wurtzite ZnS, from an initial WZ structure
functional: RPBE
remark: doubtful: it includes the strain energy of another functional's geometry
energy relative to the P63mc (form 1) structure: 1.56 meV/atom

6H-SiC, P63mc (form 2) before relaxation
functional: non-SCC DFTB (tight binding)
energy relative to the P63mc (form 1) structure: 1.33 meV/atom